Simulation summary

| crystal | symmetry | system | functional | potential at which OH adsorbs in r2SCAN [V] | electrosorption valency of OH in r2SCAN |
|---|---|---|---|---|---|
| Pt<sub>2</sub>InTe<sub>3</sub> | P-3m1 | pH: 0 | r²SCAN | 0.43 | -0.90 |